Ru2PtGa3 [Cmmm] by r²SCAN → mean atomic volume 13.8 A^3/atom
CsCuAmS3 [Cmcm] by r2SCAN+rVV10 → mean atomic volume 25.9 A^3/atom
FrSeH [I4/m] by r2SCAN+rVV10 → mean atomic volume 29.2 A^3/atom
CaW2O2(PO4)2 [Fddd] by r2SCAN+U → mean atomic volume 12.0 A^3/atom
CuCrVS4 [Imma] by r²SCAN → mean atomic volume 17.1 A^3/atom
La2Pt3Ga4Sn [P-4m2] by r²SCAN → mean atomic volume 20.4 A^3/atom
MgIr4B4 [P42/n] by r²SCAN → mean atomic volume 12.6 A^3/atom
KYAs2O7 [C2] by r²SCAN → mean atomic volume 15.3 A^3/atom